DFT results

1. Ba6RhPd [C2/m, monoclinic]: r2SCAN+rVV10 d_interlayer (bulk) 6.76 angstrom, d_min (interlayer, atom to atom) 4.62 angstrom